First-principles data

Ba2InRuO6 (space group P-3m1) | DFT (r2SCAN) | mean Bader basin volume (Ba): 22.6 Å³ | mean Bader basin volume (In): 10.9 Å³ | mean Bader basin volume (Ru): 9.6 Å³ | mean Bader basin volume (O): 13.0 Å³
Ti₆BTe₂ (space group P6̄2m, #189) | DFT (r2SCAN) | mean Bader basin volume (Ti): 12.5 Å³ | mean Bader basin volume (B): 16.6 Å³ | mean Bader basin volume (Te): 28.9 Å³